Computed values

1. Ca-substituted polar orthorhombic HfO2 with Ca on 3.12% of cation sites and 1.56% of the O sites vacant to compensate it, (111) film at +3% biaxial strain, one quasi-random Hf31CaO63 cell, uniform polarization reversal with the polar and spacer layers swapping roles: r2SCAN+rVV10 mean anion displacement between the two polarization states, relative to the cations 0.469 Å, mean effective charge of an anion over its switching displacement -1.93 e
2. Pca2₁ HfO2, (001) film at -1% biaxial strain, uniform polarization reversal with oxygen crossing the cation planes, through Pbcm: r2SCAN+rVV10 mean anion displacement between the two polarization states, relative to the cations 0.681 Å, mean effective charge of an anion over its switching displacement -2.01 e